## pyrochlore scandium disilicate (Fd-3m)
WC results
calculated lowest direct bandgap: 3.849 eV